First-principles data

Compound	Symmetry	System	Method	Result
tetragonal TaRb$_2$FrO$_4$	I$\bar{4}$2m	+2% biaxial strain parallel to (001)	HSE06+BSE	binding energy of the lowest zero-momentum exciton 0.751 eV; refractive index n at 589 nm with electron-hole interaction 1.778
PNO2F6	Cmmm	at 2 GPa	HSE06+BSE	binding energy of the lowest zero-momentum exciton 2.919 eV; energy of the lowest optically active exciton 4.024 eV; refractive index n at 589 nm with electron-hole interaction 1.476